Computed values

[HSE06 with spin-orbit coupling where it matters, at 300 K] O₅SSi [P2₁2₁2₁]: electron density-of-states effective mass (HSE06) = 0.51 m_e
[HSE06 with spin-orbit coupling where it matters, at 300 K] Al₂Ga₄O₉ [C2/m], carriers: electrons: electron density-of-states effective mass (HSE06) = 0.41 m_e
[HSE06 with spin-orbit coupling where it matters, at 300 K] Bi₂Nd₂O₁₂Ti₃ [Aea2] (remark: without spin-orbit coupling): electron density-of-states effective mass (HSE06) = 1.25 m_e
[HSE06 with spin-orbit coupling where it matters, at 300 K] MgO₈Zn₇ [P3m1]: electron density-of-states effective mass (HSE06) = 0.27 m_e
[HSE06 with spin-orbit coupling where it matters, at 300 K] Ca₃CdMgO₅ [P1]: electron density-of-states effective mass (HSE06) = 0.38 m_e
[HSE06 with spin-orbit coupling where it matters, at 300 K] Al₂Ge₂O₇ [C2/c], carriers: electrons: electron density-of-states effective mass (HSE06) = 0.40 m_e
[HSE06 with spin-orbit coupling where it matters, at 300 K] SrGa12O19 [P63/mmc]: electron density-of-states effective mass (HSE06) = 0.29 m_e
[HSE06 with spin-orbit coupling where it matters, at 300 K] AsIn₃PSb [Cm], carriers: electrons: electron density-of-states effective mass (HSE06) = 0.04 m_e